Simulation summary

| crystal | space group | theory | width of hyperbolic range [eV] | mean interband ε2 from 800 to 2500 nm |
|---|---|---|---|---|
| MgSi₂ | No. 166 | r²SCAN | 0.28 | 2.4 |
| Ni₂Cu₃Ga | No. 63 | r²SCAN | 0.00 | 39 |
| CaSc₃Ru₂ | No. 123 | r²SCAN | 0.00 | 28 |
| LaSn₂Bi | No. 123 | r2SCAN+rVV10 | 0.00 | 39 |
| ScAu₃Al₂ | No. 194 | r²SCAN | 0.12 | 42 |
| AgTa₂S₄ | No. 164 | r2SCAN+rVV10 | 0.58 | 0.92 |
| BaPd₂Si₂ | No. 63 | r²SCAN | 0.00 | 15 |
| BaMgAu₂ | No. 166 | r²SCAN | 0.00 | 24 |